First-principles data

free-standing (101) slab of nonpolar orthorhombic (Pbcn) HfO2 with 8 cation layers, indexed on a 4.9 × 5.7 × 5.2 Å cell, with 3 H2O taken up on each face per 41 Å² cell / r2SCAN on r2SCAN+rVV10 geometries (remark: the same calculation in r2SCAN+rVV10 missed its lab check; the bare film is only metastable) / energy of adsorption on the initially bare film, per H2O (negative when energetically favoured) -1.568 eV